## InGaZnO₄ (amorphous, low density, 5.24 g/cm³), O atom (bonded to 1 In, 1 Ga and 1 Zn; 3.89 Å from the defect) at an O vacancy (charge 0; the missing O was bonded to 2 Ga and 2 Zn; nearest metals Ga at 1.5 Å, Ga at 1.6 Å, Zn at 2.5 Å, Zn at 3.3 Å and Zn at 3.6 Å)
HSE06 on r²SCAN geometries results
remark: such values missed their lab check; a learned potential made the glass
¹⁷O quadrupole coupling C_Q (eQV_zz/h): 4.34 MHz

## amorphous phase of In-Ga-Zn-O with 1:3:2 cation stoichiometry, O atom (bonded to 1 Ga and 3 Zn; to 1 Ga and 2 Zn without the defect; 3.53 Å from the defect) at interstitial H (charge +1; as a hydroxyl; nearest metals Zn at 2.2 Å, Zn at 2.4 Å, Ga at 2.4 Å, Zn at 2.5 Å and Zn at 2.5 Å)
r2SCAN results
remark: such values missed their lab check; a learned potential made the glass
¹⁷O quadrupole coupling C_Q (eQV_zz/h): 2.90 MHz
electric-field-gradient (EFG) asymmetry η: 0.63

## amorphous ternary oxide containing indium and gallium in a mole ratio of 1 to 2, O atom (bonded to 1 In and 2 Ga at 1.84 to 2.23 Å), defect-free, quenched sample 2
HSE06 on r²SCAN geometries results
remark: such values missed their lab check; a learned potential made the glass
¹⁷O quadrupole coupling C_Q (eQV_zz/h): 4.56 MHz

## Ga₂O₃ in the amorphous phase, O atom (bonded to 3 Ga; 2.85 Å from the defect) at an O vacancy (charge 0; the missing O was bonded to 3 Ga; nearest metals Ga at 1.5 Å, Ga at 1.6 Å, Ga at 2.5 Å, Ga at 3.3 Å and Ga at 3.3 Å)
LAK on r²SCAN geometries results
remark: such values missed their lab check; a learned potential made the glass
¹⁷O quadrupole coupling C_Q (eQV_zz/h): 4.56 MHz

## amorphous phase of In-Ga-Zn-O with 3:1:1 cation stoichiometry, O atom (bonded to 2 In and 1 Ga at 1.83 to 2.18 Å), defect-free, quenched sample 2
LAK on r²SCAN geometries results
remark: such values missed their lab check; a learned potential made the glass
¹⁷O quadrupole coupling C_Q (eQV_zz/h): 3.48 MHz

## amorphous phase of In-Ga-Zn-O with 2:1:1 cation stoichiometry, O atom (bonded to 1 Ga and 2 Zn; to 1 In, 1 Ga and 2 Zn without the defect; 2.64 Å from the defect) at interstitial H (charge -1; as a hydroxyl; nearest metals In at 2.5 Å, Zn at 2.6 Å, Ga at 2.6 Å, In at 2.6 Å and In at 3.0 Å)
HSE06 on r²SCAN geometries results
remark: such values missed their lab check; a learned potential made the glass; it may ionize in a larger cell; metals trap two of the electrons, and in HSE06 such forms are almost never as stable as charge +1; includes a lasting rearrangement of the glass
¹⁷O quadrupole coupling C_Q (eQV_zz/h): 5.09 MHz

## amorphous phase of In-Ga-Zn-O with 1:3:6 cation stoichiometry, O atom (bonded to 1 In, 1 Ga and 1 Zn at 1.82 to 2.09 Å), defect-free, quenched sample 4
r²SCAN with semicore states results
remark: such values missed their lab check; a learned potential made the glass
¹⁷O quadrupole coupling C_Q (eQV_zz/h): 4.87 MHz

## amorphous phase of In-Ga-Zn-O with 2:2:1 cation stoichiometry, O atom (bonded to 3 In and 1 Ga; 3.67 Å from the defect) at interstitial H (charge +1; as a hydroxyl; nearest metals Ga at 2.3 Å, Ga at 2.5 Å, Ga at 2.6 Å, In at 2.7 Å and In at 3.5 Å)
r2SCAN results
remark: such values missed their lab check; a learned potential made the glass; includes a lasting rearrangement of the glass
¹⁷O quadrupole coupling C_Q (eQV_zz/h): -3.33 MHz
electric-field-gradient (EFG) asymmetry η: 0.88

## amorphous phase of In-Ga-Zn-O with 4:1:1 cation stoichiometry, O atom (bonded to 3 In at 2.04 to 2.10 Å), defect-free, quenched sample 3
HSE06 on r²SCAN geometries results
remark: such values missed their lab check; a learned potential made the glass
¹⁷O quadrupole coupling C_Q (eQV_zz/h): 5.24 MHz

## amorphous ternary oxide containing indium and zinc in a mole ratio of 1 to 3, O atom (bonded to 2 In and 2 Zn; 2.90 Å from the defect) at an O vacancy holding one H (charge -1; as H on metal; the missing O was bonded to 1 In and 3 Zn; nearest metals Zn at 1.9 Å, Zn at 2.0 Å, Zn at 2.1 Å, In at 2.1 Å and Zn at 3.0 Å)
r2SCAN results
remark: such values missed their lab check; a learned potential made the glass; it may ionize in a larger cell; metals trap two of the electrons, and in HSE06 such forms are almost never as stable as charge +1
¹⁷O quadrupole coupling C_Q (eQV_zz/h): -2.64 MHz
electric-field-gradient (EFG) asymmetry η: 0.79

## amorphous ternary oxide containing indium and zinc in a mole ratio of 1 to 1, O atom (bonded to 2 In and 2 Zn at 1.87 to 2.40 Å), defect-free, quenched sample 1
LAK on r²SCAN geometries results
remark: such values missed their lab check; a learned potential made the glass
¹⁷O quadrupole coupling C_Q (eQV_zz/h): -1.73 MHz

## amorphous phase of In-Ga-Zn-O with 3:1:2 cation stoichiometry, O atom (bonded to 1 In, 1 Ga and 1 Zn; 2.87 Å from the defect) at an O vacancy (charge +2; the missing O was bonded to 1 In and 3 Zn; nearest metals Zn at 2.2 Å, In at 2.3 Å, Zn at 2.5 Å, Zn at 2.5 Å and Zn at 3.4 Å)
HSE06 on r²SCAN geometries results
remark: such values missed their lab check; a learned potential made the glass
¹⁷O quadrupole coupling C_Q (eQV_zz/h): 5.85 MHz

## amorphous phase of In-Ga-Zn-O with 1:2:1 cation stoichiometry, O atom (bonded to 1 Ga and 2 Zn; to 1 In, 1 Ga and 2 Zn without the defect; 2.63 Å from the defect) at interstitial H (charge +1; as a hydroxyl; nearest metals Ga at 2.5 Å, In at 2.7 Å, Zn at 2.7 Å, In at 2.9 Å and Ga at 2.9 Å)
HSE06 on r²SCAN geometries results
remark: such values missed their lab check; a learned potential made the glass; the sign means little, as η is near 1
¹⁷O quadrupole coupling C_Q (eQV_zz/h): 2.68 MHz

## In₂O₃ in the amorphous phase, O atom (bonded to 4 In; 2.90 Å from the defect) at an O vacancy (charge +2; the missing O was bonded to 3 In; nearest metals In at 2.4 Å, In at 2.6 Å, In at 2.8 Å, In at 3.8 Å and In at 3.9 Å)
HSE06 on r²SCAN geometries results
remark: such values missed their lab check; a learned potential made the glass; the sign means little, as η is near 1
¹⁷O quadrupole coupling C_Q (eQV_zz/h): 3.27 MHz

## amorphous In-Ga oxide (In:Ga = 1:1), O atom (bonded to 4 In; 2.67 Å from the defect) at an O vacancy (charge 0; the missing O was bonded to 3 In; nearest metals In at 1.8 Å, In at 2.0 Å, In at 2.0 Å, Ga at 3.2 Å and In at 3.6 Å)
r2SCAN results
remark: such values missed their lab check; a learned potential made the glass
¹⁷O quadrupole coupling C_Q (eQV_zz/h): 2.24 MHz
electric-field-gradient (EFG) asymmetry η: 0.88

## amorphous phase of In-Ga-Zn-O with 1:1:4 cation stoichiometry, O atom (bonded to 1 Ga and 3 Zn; 3.43 Å from the defect) at an O vacancy holding one H (charge -1; as H on metal; the missing O was bonded to 4 Zn; nearest metals Zn at 1.5 Å, Zn at 1.7 Å, In at 2.1 Å, Zn at 2.7 Å and Zn at 3.3 Å)
HSE06 on r²SCAN geometries results
remark: such values missed their lab check; a learned potential made the glass; it may ionize in a larger cell; metals trap two of the electrons, and in HSE06 such forms are almost never as stable as charge +1
¹⁷O quadrupole coupling C_Q (eQV_zz/h): -2.35 MHz